Calculated properties

Cu3TaAs2I2 (space group Cmm2), at 1.5 GPa by PBEsol → a-axis length 8.037 Å, b lattice parameter 8.011 Å, unit-cell parameter c 5.728 Å, density 6.980 g cm⁻³, mean NN distance 2.439 Å, minimum first-shell coordination distance d_min of As 2.366 Å
VNbO4 (space group Cmmm), under biaxial strain of +2% in the (010) plane by PBEsol → a-axis length 6.702 Å, b lattice parameter 6.604 Å, unit-cell parameter c 3.010 Å, density 5.181 g cm⁻³, mean NN distance 1.990 Å, minimum first-shell coordination distance d_min of V 1.975 Å
HfTaC2 (space group R-3m) by PBE → a-axis length 3.223 Å, unit-cell parameter c 31.58 Å, density 13.45 g cm⁻³, mean NN distance 2.269 Å, minimum first-shell coordination distance d_min of Hf 2.295 Å, distance from hafnium to the furthest atom in its first coordination sphere 2.316 Å; vs observed: Ta0.5Hf0.5C (alloy, rock salt, Fm-3m): density 13.6 g/cm³ (X-ray diffraction)
Ta2Nb2CN3 (space group P-6m2), +0.8% biaxial strain in the (0001) plane by PBE → a-axis length 3.120 Å, unit-cell parameter c 10.58 Å, density 11.20 g cm⁻³, mean NN distance 2.212 Å, minimum first-shell coordination distance d_min of Ta 2.187 Å, distance from tantalum to the furthest atom in its first coordination sphere 2.282 Å
Pb3Ti2SnO9 (space group Pm), under biaxial strain of +2.25% in the (001) plane by r2SCAN → a-axis length 5.867 Å, b lattice parameter 4.063 Å, unit-cell parameter c 8.808 Å, density 8.056 g cm⁻³, mean NN distance 2.032 Å, minimum first-shell coordination distance d_min of Ti 1.778 Å
Ta2Nb3N5 (space group P-6m2), under biaxial strain of +1.6% in the (0001) plane by PBEsol → a-axis length 2.978 Å, unit-cell parameter c 14.24 Å, density 10.79 g cm⁻³, mean NN distance 2.229 Å, minimum first-shell coordination distance d_min of Nb 2.230 Å, distance from niobium to the furthest atom in its first coordination sphere 2.238 Å
NiCu3 (space group Cmmm) by r2SCAN → a-axis length 2.665 Å, b lattice parameter 4.099 Å, unit-cell parameter c 8.213 Å, density 9.229 g cm⁻³, mean NN distance 2.430 Å, minimum first-shell coordination distance d_min of Ni 2.425 Å
Cu3V2Sb4 (space group P63/mmc), -0.75% uniaxial strain along [1-100] by r2SCAN → a-axis length 8.477 Å, unit-cell parameter c 5.266 Å, density 7.861 g cm⁻³, mean NN distance 2.620 Å, minimum first-shell coordination distance d_min of Cu 2.633 Å, distance from copper to the furthest atom in its first coordination sphere 2.863 Å
Pt3Pd5Ge8 (space group Pm), +1% biaxial strain in the (100) plane by PBE → a-axis length 5.747 Å, b lattice parameter 3.715 Å, unit-cell parameter c 12.64 Å, density 10.45 g cm⁻³, mean NN distance 2.514 Å, minimum first-shell coordination distance d_min of Pd 2.508 Å
GePb2C2 (space group R3m), at 3 GPa by rVV10 → a-axis length 3.817 Å, unit-cell parameter c 50.51 Å, density 7.988 g cm⁻³, mean NN distance 2.093 Å, minimum first-shell coordination distance d_min of Ge 1.961 Å, distance from germanium to the furthest atom in its first coordination sphere 2.444 Å
AuAl2Bi2 (space group C2/c), +1% [001] uniaxial strain by PBEsol → a-axis length 11.67 Å, b lattice parameter 6.224 Å, unit-cell parameter c 6.493 Å, density 9.456 g cm⁻³, mean NN distance 2.694 Å, minimum first-shell coordination distance d_min of Al 2.558 Å
V3Fe3B (space group Fd-3m) by PBE → a-axis length 10.90 Å
Sc2V2PtCu (space group P4/mmm), at 8 GPa by PBEsol → a-axis length 3.007 Å, unit-cell parameter c 10.02 Å, density 8.260 g cm⁻³, mean NN distance 2.665 Å, minimum first-shell coordination distance d_min of Cu 2.726 Å, distance from copper to the furthest atom in its first coordination sphere 3.007 Å
tetragonal PbTiO3, at 5 GPa by PBEsol → a-axis length 3.872 Å, unit-cell parameter c 3.979 Å, density 8.437 g cm⁻³, mean NN distance 2.014 Å, minimum first-shell coordination distance d_min of Pb 2.550 Å, distance from lead to the furthest atom in its first coordination sphere 2.752 Å; vs observed: PbTiO3 (tetragonal perovskite, P4mm) at ambient pressure: a = 3.902, c = 4.143 Å; PbTiO3 (tetragonal, P4mm) at ambient pressure: density 7.94 g/cm³ (calculated from crystal structure)
Cd3SeTe2 (space group P3m1) by PBE → a-axis length 4.585 Å, unit-cell parameter c 11.22 Å, density 5.459 g cm⁻³, mean NN distance 2.773 Å
In4AlP5 (space group Imm2) by PBE → a-axis length 4.140 Å, b lattice parameter 20.71 Å, unit-cell parameter c 5.851 Å, density 4.244 g cm⁻³, mean NN distance 2.496 Å, minimum first-shell coordination distance d_min of P 2.387 Å